Calculated properties

According to HSE06, the O_N–Si_B center in hexagonal boron nitride (at the measured lattice, charge +1, spin 1/2, about Cs symmetry, nucleus: B with 3 N at 1.44 to 1.46 Å, 3.13 Å from the atom with the most spin) has a nuclear quadrupole coupling constant of ¹¹B of 3.74 MHz, an electric field gradient asymmetry parameter of 0.04, a Voronoi atomic spin population ρ of 0.020 electrons and a p-orbital spin population in the atom's PAW sphere of -0.003 electrons.